DFT results

crystal; symmetry; theory; Mo quadrupolar coupling constant C_Q (absolute value) [MHz]; highest ν_NQR(Mo) [MHz]
Cm2GeMoO8; I-4, tetragonal; r²SCAN; 5.81; 1.74